Calculations on Mg3Zn4S7 in R3m, No. 160 with DFT-r2SCAN yield a mass density of 3.178 g/cm^3, a mean nearest-neighbour (NN) spacing of 2.360 angstrom, a unit-cell edge length a of 3.888 angstrom, a c lattice constant of 66.94 angstrom and a mean bond length between the S site and its 4 nearest neighbours of 2.385 angstrom.
With DFT-PBEsol, we obtain for NbPdS2 in R-3m, No. 166 a mass density of 6.383 g/cm^3, a mean nearest-neighbour (NN) spacing of 2.310 angstrom, a unit-cell edge length a of 3.194 angstrom, a c lattice constant of 23.27 angstrom and a mean bond length between the Nb site and its 6 nearest neighbours of 2.451 angstrom.
With r2SCAN+rVV10, we obtain for ZnIn2Cl4 in C2/m, No. 12 a mass density of 4.119 g/cm^3, a mean nearest-neighbour (NN) spacing of 2.576 angstrom, a unit-cell edge length a of 12.40 angstrom, a lattice parameter b of 3.687 angstrom, a c lattice constant of 8.008 angstrom and a lattice angle β of the conventional cell of 105.9 deg.
With DFT-r2SCAN, we obtain for BaCdO2 in R-3m, No. 166 a mass density of 7.057 g/cm^3, a mean nearest-neighbour (NN) spacing of 2.501 angstrom, a unit-cell edge length a of 3.645 angstrom, a c lattice constant of 17.28 angstrom and a mean bond length between the Ba site and its 6 nearest neighbours of 2.663 angstrom.
With DFT-r2SCAN, we obtain for RbMgSbCl6 in P312, No. 149 a mass density of 2.578 g/cm^3, a mean nearest-neighbour (NN) spacing of 2.622 angstrom, a unit-cell edge length a of 6.738 angstrom, a c lattice constant of 7.277 angstrom and a mean bond length between the Sb site and its 6 nearest neighbours of 2.668 angstrom.
Calculations on Au3Cd2 in I4/mmm, No. 139 with DFT-r2SCAN yield a mass density of 14.62 g/cm^3, a mean nearest-neighbour (NN) spacing of 2.888 angstrom, a unit-cell edge length a of 3.212 angstrom, a c lattice constant of 17.97 angstrom and a mean bond length between the Cd site and its 12 nearest neighbours of 3.002 angstrom.
Calculations on LiCaSeCl in R3m, No. 160 with DFT-r2SCAN yield a mass density of 2.237 g/cm^3, a mean nearest-neighbour (NN) spacing of 2.589 angstrom, a unit-cell edge length a of 4.461 angstrom, a c lattice constant of 20.86 angstrom and a mean bond length between the Ca site and its 4 nearest neighbours of 2.746 angstrom.
With DFT-r2SCAN, we obtain for ZrCuSi in P-6m2, No. 187 a mass density of 6.348 g/cm^3, a mean nearest-neighbour (NN) spacing of 2.466 angstrom, a unit-cell edge length a of 3.903 angstrom and a mean bond length between the Si site and its 3 nearest neighbours of 2.254 angstrom.
With DFT-r2SCAN, we obtain for Ba3SrPt4Ni4 in Pmm2 a mass density of 10.87 g/cm^3, a mean nearest-neighbour (NN) spacing of 2.832 angstrom, a unit-cell edge length a of 5.450 angstrom, a lattice parameter b of 5.593 angstrom, a c lattice constant of 7.593 angstrom and a mean bond length at the Sr site for 16-fold coordination of 3.222 angstrom.
With DFT-HSE06, we obtain for Sc6YN7 in I4/mmm, No. 139 a mass density of 4.581 g/cm^3, a mean nearest-neighbour (NN) spacing of 2.221 angstrom, a unit-cell edge length a of 3.227 angstrom, a c lattice constant of 31.80 angstrom and a mean bond length between the Y site and its 6 nearest neighbours of 2.324 angstrom.
With DFT-r2SCAN, we obtain for Cu2HgGeSe2Te2 in Fmm2 a mass density of 6.513 g/cm^3, a mean nearest-neighbour (NN) spacing of 2.505 angstrom, a unit-cell edge length a of 8.478 angstrom, a lattice parameter b of 8.515 angstrom, a c lattice constant of 11.49 angstrom and a mean bond length between the Hg site and its 4 nearest neighbours of 2.776 angstrom.
With DFT-r2SCAN, we obtain for PtIn2 in Fm-3m, No. 225 (uniaxially strained by +1.5% along [110]) a mass density of 10.68 g/cm^3, a mean nearest-neighbour (NN) spacing of 2.769 angstrom, a shortest In–neighbor distance in the first coordination shell of 2.769 angstrom, a first-shell In bond distance (max.) of 2.788 angstrom and an average transverse strain of -0.524 %. When unstrained PtIn2 (damiaoite, Fm-3m) is measured, the density is 10.94 g/cm³.
With DFT-r2SCAN, we obtain for Cd2HgSeTe2 in Cm a mass density of 6.348 g/cm^3, a mean nearest-neighbour (NN) spacing of 2.726 angstrom, a unit-cell edge length a of 15.06 angstrom, a lattice parameter b of 4.552 angstrom, a c lattice constant of 6.404 angstrom and a lattice angle β of the conventional cell of 115.2 deg.
With DFT-r2SCAN, we obtain for KZn2Cd2As3 in R-3m, No. 166 a mass density of 5.276 g/cm^3, a mean nearest-neighbour (NN) spacing of 2.658 angstrom, a unit-cell edge length a of 4.428 angstrom, a c lattice constant of 34.45 angstrom and a mean bond length between the Zn site and its 4 nearest neighbours of 2.687 angstrom.
With DFT-PBEsol, we obtain for GdYMn2Fe2Si4 in C222 a mass density of 6.454 g/cm^3, a mean nearest-neighbour (NN) spacing of 2.445 angstrom, a unit-cell edge length a of 5.447 angstrom, a lattice parameter b of 10.06 angstrom, a c lattice constant of 5.446 angstrom and a mean bond length at the Y site for 16-fold coordination of 3.081 angstrom.
With DFT-PBEsol, we obtain for Zr2CuHg in P4/mmm, No. 123 a mass density of 10.00 g/cm^3, a mean nearest-neighbour (NN) spacing of 2.862 angstrom, a unit-cell edge length a of 3.040 angstrom, a c lattice constant of 8.021 angstrom and a mean bond length between the Cu site and its 8 nearest neighbours of 2.803 angstrom.